formula & symmetry & functional & result \\
\hline
perovskite CaS$_3$Zr & - & r2SCAN & elastic stiffness constant C$_{44}$ 26.9 GPa; elastic stiffness constant C$_{55}$ 47.5 GPa; elastic stiffness constant C$_{66}$ 45.5 GPa \\
AuRhTe$_4$ & P2/m, #10 & r2SCAN+rVV10 & elastic stiffness constant C$_{44}$ 36.6 GPa; elastic stiffness constant C$_{55}$ 25.9 GPa; elastic stiffness constant C$_{66}$ 37.0 GPa; elastic stiffness constant C$_{15}$ -2.8 GPa; elastic stiffness constant C$_{25}$ 17.9 GPa; elastic stiffness constant C$_{35}$ 0.4 GPa \\
Ca$_2$Ir$_2$Sn$_3$ & C2/m, #12 & r2SCAN & elastic stiffness constant C$_{46}$ -0.2 GPa \\
Ag$_4$Ba$_2$SbSn$_3$ & P$\bar{4}$m2, #115 & r2SCAN & elastic stiffness constant C$_{11}$ 73.4 GPa; elastic stiffness constant C$_{12}$ 40.0 GPa; elastic stiffness constant C$_{13}$ 46.9 GPa; elastic stiffness constant C$_{33}$ 75.2 GPa; elastic stiffness constant C$_{66}$ 19.0 GPa \\
KCrOsO6 & P312 & r2SCAN & elastic stiffness constant C$_{11}$ 170 GPa; elastic stiffness constant C$_{12}$ 90.0 GPa; elastic stiffness constant C$_{13}$ 22.4 GPa; elastic stiffness constant C$_{33}$ 44.0 GPa; elastic stiffness constant C$_{44}$ 15.3 GPa; elastic stiffness constant C$_{15}$ -7.1 GPa \\
Ir$_3$Ni$_7$ & C2/m, #12 & r2SCAN & elastic stiffness constant C$_{11}$ 408 GPa; elastic stiffness constant C$_{12}$ 205 GPa; elastic stiffness constant C$_{13}$ 135 GPa; elastic stiffness constant C$_{22}$ 348 GPa; elastic stiffness constant C$_{23}$ 194 GPa; elastic stiffness constant C$_{33}$ 397 GPa \\
C$_{15}$H$_6$CuN$_7$S & Pmn2$_1$, #31 & r2SCAN+rVV10 & elastic stiffness constant C$_{11}$ 20.6 GPa; elastic stiffness constant C$_{12}$ 9.8 GPa; elastic stiffness constant C$_{13}$ 12.4 GPa; elastic stiffness constant C$_{22}$ 43.1 GPa; elastic stiffness constant C$_{23}$ 17.3 GPa; elastic stiffness constant C$_{33}$ 19.7 GPa \\
FeRh2Ir5 & I4/mmm & r2SCAN & elastic stiffness constant C$_{11}$ 499 GPa; elastic stiffness constant C$_{12}$ 239 GPa; elastic stiffness constant C$_{13}$ 224 GPa; elastic stiffness constant C$_{33}$ 488 GPa; elastic stiffness constant C$_{44}$ 224 GPa; elastic stiffness constant C$_{66}$ 228 GPa \\
CdCrF6 & R-3 & r2SCAN+U & elastic stiffness constant C$_{15}$ 9.9 GPa \\
Mn3O5F & P-1 & r2SCAN+U & elastic stiffness constant C$_{24}$ -42.9 GPa; elastic stiffness constant C$_{25}$ -6.3 GPa; elastic stiffness constant C$_{26}$ 0.0 GPa; elastic stiffness constant C$_{34}$ 10.7 GPa; elastic stiffness constant C$_{35}$ 10.1 GPa; elastic stiffness constant C$_{36}$ 27.1 GPa \\
SnH$_5$C$_2$PO$_3$ & Cc, #9 & r2SCAN+rVV10 & elastic stiffness constant C$_{44}$ 11.7 GPa; elastic stiffness constant C$_{55}$ 24.0 GPa; elastic stiffness constant C$_{66}$ 5.6 GPa; elastic stiffness constant C$_{15}$ 5.4 GPa; elastic stiffness constant C$_{25}$ 5.0 GPa; elastic stiffness constant C$_{35}$ 7.2 GPa \\
Ge$_4$Pd$_4$Y$_3$ & Immm, #71 & r2SCAN & elastic stiffness constant C$_{44}$ 62.5 GPa; elastic stiffness constant C$_{55}$ 61.1 GPa; elastic stiffness constant C$_{66}$ 72.9 GPa \\
Au$_2$NbPd$_9$ & P4/mmm, #123 & r2SCAN & elastic stiffness constant C$_{11}$ 226 GPa; elastic stiffness constant C$_{12}$ 174 GPa; elastic stiffness constant C$_{13}$ 157 GPa; elastic stiffness constant C$_{33}$ 227 GPa; elastic stiffness constant C$_{44}$ 76.6 GPa; elastic stiffness constant C$_{66}$ 90.6 GPa \\
Ba$_2$O$_6$PdTi & Fm$\bar{3}$m, #225 & r2SCAN & elastic stiffness constant C$_{11}$ 295 GPa; elastic stiffness constant C$_{12}$ 108 GPa; elastic stiffness constant C$_{44}$ 107 GPa \\
MgAlTiS4 & Imma & r2SCAN & elastic stiffness constant C$_{44}$ 46.3 GPa; elastic stiffness constant C$_{55}$ 44.4 GPa; elastic stiffness constant C$_{66}$ 5.5 GPa \\
LuCrB4 & Pbam & r2SCAN & elastic stiffness constant C$_{44}$ 215 GPa; elastic stiffness constant C$_{55}$ 212 GPa; elastic stiffness constant C$_{66}$ 249 GPa \\
Ti4AlSnC2 & P-6m2 & r2SCAN & elastic stiffness constant C$_{11}$ 307 GPa; elastic stiffness constant C$_{12}$ 76.3 GPa; elastic stiffness constant C$_{13}$ 67.9 GPa; elastic stiffness constant C$_{33}$ 285 GPa; elastic stiffness constant C$_{44}$ 111 GPa \\
Cr$_3$MoSe$_8$ & Pm, #6 & r2SCAN+rVV10 & elastic stiffness constant C$_{11}$ 134 GPa; elastic stiffness constant C$_{12}$ 36.1 GPa; elastic stiffness constant C$_{13}$ 14.2 GPa; elastic stiffness constant C$_{22}$ 133 GPa; elastic stiffness constant C$_{23}$ 13.3 GPa; elastic stiffness constant C$_{33}$ 40.0 GPa \\
FeSn$_2$Y & P$\bar{1}$, #2 & r2SCAN & elastic stiffness constant C$_{24}$ -7.1 GPa; elastic stiffness constant C$_{25}$ -1.5 GPa; elastic stiffness constant C$_{26}$ 2.0 GPa; elastic stiffness constant C$_{34}$ 12.8 GPa; elastic stiffness constant C$_{35}$ 0.5 GPa; elastic stiffness constant C$_{36}$ 0.5 GPa \\
Ca$_2$GaNi$_2$ & C2/c, #15 & r2SCAN & elastic stiffness constant C$_{46}$ 3.4 GPa \\
AlCu$_8$Zn$_2$ & C2/m, #12 & r2SCAN & elastic stiffness constant C$_{46}$ 0.9 GPa \\
Ca$_3$NiSi$_3$ & C2/m, #12 & r2SCAN & elastic stiffness constant C$_{46}$ 19.9 GPa \\
Cl$_6$MnPt & C2, #5 & r2SCAN+U+rVV10 & elastic stiffness constant C$_{11}$ 47.4 GPa; elastic stiffness constant C$_{12}$ 17.0 GPa; elastic stiffness constant C$_{13}$ 8.1 GPa; elastic stiffness constant C$_{22}$ 49.0 GPa; elastic stiffness constant C$_{23}$ 6.2 GPa; elastic stiffness constant C$_{33}$ 25.7 GPa \\
Cu$_5$Fe & C2/m, #12 & r2SCAN & elastic stiffness constant C$_{44}$ 28.7 GPa; elastic stiffness constant C$_{55}$ 83.7 GPa; elastic stiffness constant C$_{66}$ 77.3 GPa; elastic stiffness constant C$_{15}$ -26.3 GPa; elastic stiffness constant C$_{25}$ 11.4 GPa; elastic stiffness constant C$_{35}$ 14.8 GPa \\
As$_2$AuBa$_2$Ni & P$\bar{6}$m2, #187 & r2SCAN+rVV10 & elastic stiffness constant C$_{11}$ 120 GPa; elastic stiffness constant C$_{12}$ 59.7 GPa; elastic stiffness constant C$_{13}$ 34.6 GPa; elastic stiffness constant C$_{33}$ 96.4 GPa; elastic stiffness constant C$_{44}$ 31.8 GPa \\
La$_5$SSb$_4$ & I4/m, #87 & r2SCAN+rVV10 & elastic stiffness constant C$_{11}$ 134 GPa; elastic stiffness constant C$_{12}$ 33.7 GPa; elastic stiffness constant C$_{13}$ 16.6 GPa; elastic stiffness constant C$_{33}$ 149 GPa; elastic stiffness constant C$_{44}$ 22.2 GPa; elastic stiffness constant C$_{66}$ 37.9 GPa \\
FLaSe & Pnma, #62 & r2SCAN+rVV10 & elastic stiffness constant C$_{44}$ 22.7 GPa; elastic stiffness constant C$_{55}$ 24.1 GPa; elastic stiffness constant C$_{66}$ 10.6 GPa \\
AlPd$_4$Y$_5$ & P4/mmm, #123 & r2SCAN & elastic stiffness constant C$_{11}$ 135 GPa; elastic stiffness constant C$_{12}$ 64.7 GPa; elastic stiffness constant C$_{13}$ 66.2 GPa; elastic stiffness constant C$_{33}$ 132 GPa; elastic stiffness constant C$_{44}$ 34.0 GPa; elastic stiffness constant C$_{66}$ 37.5 GPa \\
C$_{13}$H$_{15}$N$_3$O$_2$ & P$\bar{1}$, #2 & r2SCAN+rVV10 & elastic stiffness constant C$_{24}$ -2.3 GPa; elastic stiffness constant C$_{25}$ -2.1 GPa; elastic stiffness constant C$_{26}$ -0.6 GPa; elastic stiffness constant C$_{34}$ -11.5 GPa; elastic stiffness constant C$_{35}$ -9.3 GPa; elastic stiffness constant C$_{36}$ 2.6 GPa \\
Co$_3$Pt & Pm$\bar{3}$m, #221 & r2SCAN & elastic stiffness constant C$_{11}$ 273 GPa; elastic stiffness constant C$_{12}$ 176 GPa; elastic stiffness constant C$_{44}$ 163 GPa \\
Na5Tb4Si4O16F & I-4 & r2SCAN & elastic stiffness constant C$_{11}$ 182 GPa; elastic stiffness constant C$_{12}$ 86.2 GPa; elastic stiffness constant C$_{13}$ 76.1 GPa; elastic stiffness constant C$_{33}$ 215 GPa; elastic stiffness constant C$_{44}$ 55.6 GPa; elastic stiffness constant C$_{66}$ 48.5 GPa \\
In$_3$LaNi & I4mm, #107 & r2SCAN & elastic stiffness constant C$_{11}$ 125 GPa; elastic stiffness constant C$_{12}$ 29.7 GPa; elastic stiffness constant C$_{13}$ 62.5 GPa; elastic stiffness constant C$_{33}$ 103 GPa; elastic stiffness constant C$_{44}$ 25.6 GPa; elastic stiffness constant C$_{66}$ 37.7 GPa \\